First-principles data

With GGA-PBEsol, we obtain for Ca3Hg2As4 (calcium mercury arsenide) (C2/m) a formation enthalpy of -0.74 eV atom⁻¹. Calculations on a (100) film of BaFeSi3 (about 8 Å thick (on the ordered crystal's own axes), with Cu for the outermost Fe) with r2SCAN-L yield a density of states N(E) averaged over approximately E_F ± 0.2 eV of 0.491 states/eV per atom. Calculations on neutral interstitial vanadium in CsInVCl6 (cesium indium vanadium chloride) (P312) (supercell size: 27 atoms, reference: pure elements) with r²SCAN (remark: not the ground state) yield an E_form of 1.72 eV. Calculations on Li2RuBr6 (lithium ruthenium bromide) (P-31m) with rVV10 yield a formation enthalpy of -1.12 eV atom⁻¹.